CdZn3S2Te2 (space group Cm, No. 8), neutral vacancy on the Zn sublattice (V_Zn) (site 5 of 6), calculated in a cell of 32 atoms; PBEsol; mean outward shift of the defect site's first shell of neighbours: -0.195 Å; largest shift of a host atom: 0.462 Å